LiZnP (F-43m), on the lattice of LiZnAs
functional: LDA
Poisson's ratio (Voigt–Reuss–Hill average): 0.134
aggregate compressional wave velocity VP: 5.549 km/s
S-wave velocity of the polycrystalline material: 3.607 km/s
elastic Debye temperature θD: 464.0 K

In3PAsSb (P3m1)
functional: LAK
volume: 31 A^3/atom

EuDyRh2As4 (Immm)
functional: PBE+U
formation enthalpy: -0.9 eV per atom

BST50 (Amm2), biaxially strained by +3% in the (001) plane
functional: PBE
longest Ba bond length in the first coordination shell: 2.920 Å
relative change in the (001) interplanar spacing: -3.940 %

ordered Ge0.75Si0.25O2 (R-3)
functional: rigid-ion Morse (force field)
volume: 9 A^3/atom

Ta2NbVO10 (Pm), at 1.5 GPa
functional: r2SCAN
volume: 13 A^3/atom

SrInVO4 (I4mm), at the lattice parameters of SrInCrO4
functional: PBEsol
mean density of states in a window of roughly ±0.2 eV centred on EF: 0.381 states/eV per atom

IrPt2NiAl4 (Pmm2), at the lattice parameters of IrCo2NiAl4
functional: LDA
calculated Eg: 0.0 eV